Computed values

With DFT-HSE06, we obtain for a complex of a lanthanum substitutional on zirconium and a tungsten substitutional on hafnium in ordered Hf0.5Zr0.5O2 (Pc) (polar orthorhombic phase, Hf and Zr in alternate (001) planes, charge -2, spin 3/2, about C1 symmetry, nucleus: O with 2 Zr at 2.01 to 2.14 Å and 1 W at 2.06 Å, 2.06 Å from the atom with the most spin) a ¹⁷O A-tensor eigenvalue of smallest magnitude of 0.29 MHz, an intermediate-magnitude principal value of the ¹⁷O hyperfine tensor of -4.92 MHz, a ¹⁷O principal hyperfine coupling constant (largest in magnitude) of -7.10 MHz and a core spin-polarisation contribution to A_iso(¹⁷O) of 1.59 MHz.
With DFT-HSE06, we obtain for a complex of a carbon substitutional on aluminum and an yttrium substitutional on aluminum in α-Al2O3 (R-3c) (charge 0, spin 1/2, about C1 symmetry, nucleus: O with 4 Al at 1.84 to 1.97 Å, 2.54 Å from the atom with the most spin) a ¹⁷O A-tensor eigenvalue of smallest magnitude of -3.37 MHz, an intermediate-magnitude principal value of the ¹⁷O hyperfine tensor of -3.59 MHz, a ¹⁷O principal hyperfine coupling constant (largest in magnitude) of -12.0 MHz and a core spin-polarisation contribution to A_iso(¹⁷O) of 1.80 MHz.
With DFT-HSE06, we obtain for a complex of a phosphorus substitutional on silicon and a tin substitutional on silicon in alpha-quartz SiO2 (charge 0, spin 1/2, about C1 symmetry, nucleus: O with 1 P at 1.49 Å and 1 Sn at 2.17 Å, 2.17 Å from the atom with the most spin) a ¹⁷O A-tensor eigenvalue of smallest magnitude of -128 MHz, an intermediate-magnitude principal value of the ¹⁷O hyperfine tensor of -128 MHz, a ¹⁷O principal hyperfine coupling constant (largest in magnitude) of -185 MHz and a core spin-polarisation contribution to A_iso(¹⁷O) of 13.9 MHz.
With DFT-HSE06, we obtain for a complex of an yttrium substitutional on zirconium and an yttrium substitutional on zirconium in zircon (ZrSiO4) (charge -1, spin 1/2, about Cs symmetry, nucleus: O with 1 Si at 1.68 Å and 2 Y at 2.34 to 2.47 Å, with the most spin) a ¹⁷O A-tensor eigenvalue of smallest magnitude of 74.1 MHz, an intermediate-magnitude principal value of the ¹⁷O hyperfine tensor of 75.5 MHz, a ¹⁷O principal hyperfine coupling constant (largest in magnitude) of -279 MHz and a core spin-polarisation contribution to A_iso(¹⁷O) of 98.6 MHz.
Calculations on a complex of a fluorine substitutional on oxygen and an iron substitutional on gallium in monoclinic Ga2O3 (charge 0, spin 2, on the O site with 3 Ga at a mean 1.91 Å and the Ga site with 6 O at a mean 2.00 Å, about C1 symmetry, nucleus: O with 2 Ga at 1.80 to 1.90 Å and 1 Fe at 2.06 Å, 2.06 Å from the atom with the most spin) with DFT-HSE06 yield a ¹⁷O A-tensor eigenvalue of smallest magnitude of -8.59 MHz, an intermediate-magnitude principal value of the ¹⁷O hyperfine tensor of -10.6 MHz, a ¹⁷O principal hyperfine coupling constant (largest in magnitude) of -14.9 MHz and a core spin-polarisation contribution to A_iso(¹⁷O) of 1.28 MHz.
With DFT-HSE06, we obtain for a complex of a gallium substitutional on zirconium and an oxygen vacancy in monoclinic ZrO2 (P2_1/c) (charge 0, spin 1/2, on the O site with 3 Zr at a mean 2.09 Å, about C1 symmetry, nucleus: O with 1 Ga at 2.01 Å and 2 Zr at 2.04 to 2.07 Å, 3.67 Å from the atom with the most spin) (remark: this charge is never the stable one) a ¹⁷O A-tensor eigenvalue of smallest magnitude of -17.0 MHz, an intermediate-magnitude principal value of the ¹⁷O hyperfine tensor of -17.3 MHz, a ¹⁷O principal hyperfine coupling constant (largest in magnitude) of -27.9 MHz and a core spin-polarisation contribution to A_iso(¹⁷O) of 2.48 MHz.
With DFT-HSE06, we obtain for a complex of a niobium substitutional on hafnium and an yttrium substitutional on hafnium in monoclinic HfO2 (charge -1, spin 1/2, about C1 symmetry, nucleus: O with 1 Nb at 2.02 Å and 2 Hf at 2.07 to 2.12 Å, 2.02 Å from the atom with the most spin) a ¹⁷O A-tensor eigenvalue of smallest magnitude of -3.94 MHz, an intermediate-magnitude principal value of the ¹⁷O hyperfine tensor of 6.26 MHz, a ¹⁷O principal hyperfine coupling constant (largest in magnitude) of 8.48 MHz and a core spin-polarisation contribution to A_iso(¹⁷O) of 1.02 MHz.
With DFT-HSE06, we obtain for a complex of a nitrogen substitutional on phosphorus and an oxygen substitutional on phosphorus in zinc-blende GaP (charge 0, spin 1/2, about Cs symmetry, nucleus: O with 3 Ga at 1.98 to 2.00 Å, part of the defect, 3.08 Å from the atom with the most spin) a ¹⁷O A-tensor eigenvalue of smallest magnitude of -85.6 MHz, an intermediate-magnitude principal value of the ¹⁷O hyperfine tensor of -85.8 MHz, a ¹⁷O principal hyperfine coupling constant (largest in magnitude) of -103 MHz and a core spin-polarisation contribution to A_iso(¹⁷O) of 2.80 MHz.
Calculations on a complex of a sodium substitutional on zinc and a sodium substitutional on zinc in B4 ZnO (charge -1, spin 1/2, about Cs symmetry, nucleus: O with 2 Zn at 1.98 Å and 2 Na at 2.25 to 2.27 Å, with the most spin) with DFT-HSE06 yield a ¹⁷O A-tensor eigenvalue of smallest magnitude of 80.1 MHz, an intermediate-magnitude principal value of the ¹⁷O hyperfine tensor of 82.1 MHz, a ¹⁷O principal hyperfine coupling constant (largest in magnitude) of -299 MHz and a core spin-polarisation contribution to A_iso(¹⁷O) of 108 MHz.
With DFT-HSE06, we obtain for P on O's site in bixbyite In2O3 (Ia-3) (charge +2, spin 1/2, about C1 symmetry, nucleus: O with 4 In at 2.13 to 2.25 Å, 2.95 Å from the atom with the most spin) (remark: this charge is never the stable one) a ¹⁷O A-tensor eigenvalue of smallest magnitude of -5.48 MHz, an intermediate-magnitude principal value of the ¹⁷O hyperfine tensor of -5.76 MHz, a ¹⁷O principal hyperfine coupling constant (largest in magnitude) of -29.5 MHz and a core spin-polarisation contribution to A_iso(¹⁷O) of 6.50 MHz.
With DFT-HSE06, we obtain for a complex of a calcium substitutional on yttrium and a fluorine substitutional on oxygen in cubic Y2O3 (Ia-3) (charge -1, spin 1/2, on the Y site with 6 O at a mean 2.28 Å, about C1 symmetry, nucleus: O with 4 Y at 2.21 to 2.28 Å, 2.25 Å from the atom with the most spin) a ¹⁷O A-tensor eigenvalue of smallest magnitude of -10.7 MHz, an intermediate-magnitude principal value of the ¹⁷O hyperfine tensor of -11.0 MHz, a ¹⁷O principal hyperfine coupling constant (largest in magnitude) of -21.6 MHz and a core spin-polarisation contribution to A_iso(¹⁷O) of 2.26 MHz.
Calculations on a manganese substitutional on silicon in Si2N2O (Cmc2_1) (charge -2, spin 5/2, about C1 symmetry, nucleus: O with 1 Si at 1.56 Å and 1 Mn at 1.92 Å, 1.92 Å from the atom with the most spin) with DFT-HSE06 yield a ¹⁷O A-tensor eigenvalue of smallest magnitude of -4.78 MHz, an intermediate-magnitude principal value of the ¹⁷O hyperfine tensor of -5.13 MHz, a ¹⁷O principal hyperfine coupling constant (largest in magnitude) of -6.94 MHz and a core spin-polarisation contribution to A_iso(¹⁷O) of 1.40 MHz.
With DFT-HSE06, we obtain for a complex of an oxygen substitutional on carbon and a sulfur substitutional on carbon in 4H-SiC (4H polytype, charge +1, spin 1/2, on the hexagonal site of C and the hexagonal site of C, about C1 symmetry, nucleus: O with 3 Si at 1.77 to 1.87 Å, part of the defect, 1.81 Å from the atom with the most spin) (remark: probably depends on the cell's size; sensitive to the k-mesh) a ¹⁷O A-tensor eigenvalue of smallest magnitude of -93.7 MHz, an intermediate-magnitude principal value of the ¹⁷O hyperfine tensor of -94.6 MHz, a ¹⁷O principal hyperfine coupling constant (largest in magnitude) of -98.7 MHz and a core spin-polarisation contribution to A_iso(¹⁷O) of -1.42 MHz.
With DFT-HSE06, we obtain for a vanadium substitutional on hafnium in hafnon (HfSiO4) (charge 0, spin 1/2, about D2d symmetry, nucleus: O with 1 Si at 1.62 Å and 2 Hf at 2.12 to 2.26 Å, 4.04 Å from the atom with the most spin, mean of 8 alike) a ¹⁷O A-tensor eigenvalue of smallest magnitude of 0.00 MHz, an intermediate-magnitude principal value of the ¹⁷O hyperfine tensor of -0.01 MHz, a ¹⁷O principal hyperfine coupling constant (largest in magnitude) of -0.71 MHz and a core spin-polarisation contribution to A_iso(¹⁷O) of 0.05 MHz.
With DFT-HSE06, we obtain for Ru on Ti's site in tetragonal SrTiO3 (I4/mcm) (charge +2, spin 1, about C1 symmetry, nucleus: O with 1 Ti at 1.96 Å, 1 Ru at 1.97 Å and 2 Sr at 2.72 to 2.76 Å, 1.97 Å from the atom with the most spin) (remark: some of the distortion may be the host's own) a ¹⁷O A-tensor eigenvalue of smallest magnitude of -5.01 MHz, an intermediate-magnitude principal value of the ¹⁷O hyperfine tensor of -5.32 MHz, a ¹⁷O principal hyperfine coupling constant (largest in magnitude) of 6.36 MHz and a core spin-polarisation contribution to A_iso(¹⁷O) of 5.34 MHz.
Calculations on Si on Ge's site next to Y on Ge's site in alpha-quartz GeO2 (P3121) (charge 0, spin 1/2, about C1 symmetry, nucleus: O with 1 Ge at 1.70 Å and 1 Y at 2.08 Å, 2.87 Å from the atom with the most spin) with DFT-HSE06 (remark: a lower, rearranged state exists) yield a ¹⁷O A-tensor eigenvalue of smallest magnitude of -1.93 MHz, an intermediate-magnitude principal value of the ¹⁷O hyperfine tensor of -2.07 MHz, a ¹⁷O principal hyperfine coupling constant (largest in magnitude) of -25.4 MHz and a core spin-polarisation contribution to A_iso(¹⁷O) of 6.44 MHz.